| Formula | Symmetry | Case | Functional | Remark | Result |
|---|---|---|---|---|---|
| MgZn2Te3 | Imm2 | (010) surface, against: water | r2SCAN+rVV10 | - | E_vac − E_VBM (semilocal DFT) 5.73 eV; electron affinity (semilocal DFT) 3.59 eV |
| Ba2CdAs2 | Cmc21 | (100) surface | r2SCAN+rVV10 | - | E_vac − E_VBM (semilocal DFT) 3.55 eV; electron affinity (semilocal DFT) 2.68 eV |
| Sr2TiO4 | Pbam | (111) surface, atoms: as cut | r²SCAN | - | E_vac − E_VBM (semilocal DFT) 5.49 eV; electron affinity (semilocal DFT) 2.42 eV |
| rhombohedral MgPbO3 (11-20) | R-3, rhombohedral | against: InP | r²SCAN | - | E_vac − E_VBM (semilocal DFT) 7.76 eV; electron affinity (semilocal DFT) 6.23 eV |
| Sr-åkermanite (Sr2MgSi2O7) | P-421m | (001) surface, atoms: as cut | r2SCAN+rVV10 | - | E_vac − E_VBM (semilocal DFT) 1.44 eV; electron affinity (semilocal DFT) -3.77 eV |
| beta-sodium gallate (120) | - | - | r2SCAN+rVV10 | - | E_vac − E_VBM (semilocal DFT) 6.69 eV; electron affinity (semilocal DFT) 3.16 eV |
| MgBe2Te3 | Cmc21 | (100) surface, against: water | r2SCAN+rVV10 | - | E_vac − E_VBM (semilocal DFT) 5.69 eV; electron affinity (semilocal DFT) 2.88 eV |
| tetragonal Rb3Br2Cl (110) | P4/mmm, tetragonal | - | r2SCAN+rVV10 | - | E_vac − E_VBM (semilocal DFT) 5.69 eV; electron affinity (semilocal DFT) 0.71 eV |
| orthorhombic InSmBa2Se5 (100) | Cmc2_1, orthorhombic | against: water | r2SCAN+rVV10 | 4f levels left out | E_vac − E_VBM (semilocal DFT) 5.04 eV; electron affinity (semilocal DFT) 3.52 eV |
| MgBe2Se3 | Cmc21 | (100) surface, against: water | r2SCAN+rVV10 | - | E_vac − E_VBM (semilocal DFT) 6.49 eV; electron affinity (semilocal DFT) 2.53 eV |
| Cu2ZnSiSe2S2 | P1 | (-111) surface | r2SCAN+rVV10 | from the mean of two faces 0.7 eV apart; a learned potential puts a cut that couldn't be used 0.14 J/m² lower | E_vac − E_VBM (semilocal DFT) 5.97 eV; electron affinity (semilocal DFT) 4.40 eV |
| tetragonal YTOS (001) | I4/mmm, tetragonal | - | r²SCAN | - | E_vac − E_VBM (semilocal DFT) 6.53 eV |
| SrGeO3 | Pm-3m | (211) surface | r²SCAN | - | E_vac − E_VBM (semilocal DFT) 6.64 eV; electron affinity (semilocal DFT) 5.69 eV |